{"compound": "glassy SiO2", "system": "reaction Si-O + H2S → Si-SH + H-O of one molecule with one Si-O bond, lowest found in a search over such bonds", "method": "rev-vdW-DF2 on r²SCAN+rVV10 geometries", "remark": "barely checked against measurements; a learned potential made the glass; probably about 0.2 eV too low, to judge by coupled cluster on molecules", "saddle-point energy (isolated molecule + pristine glass taken as zero) [eV]": 0.95}
{"compound": "bare Ru(0001)", "system": "reaction [C4H11O3P]* + Ru(PhEt)(Et-chd) → [C4H11O3P]Ru(PhEt)* + Et-chd (Ru(PhEt)(Et-chd) = (1-ethyl-1,4-cyclohexadiene)(ethylbenzene)ruthenium) at a full inhibitor layer of butylphosphonic acid (bound by BuPO3H2 → PC4H10O3* + ½ H2; 5.7 per nm²), 1.57 nm² cell", "method": "rev-vdW-DF2//r²SCAN+rVV10", "remark": "not checked against measurements; from a constrained structure, not a true saddle; its electronic state is in doubt; the reference layer relaxed to a lower form", "TS energy relative to separated reactants [eV]": 6.49}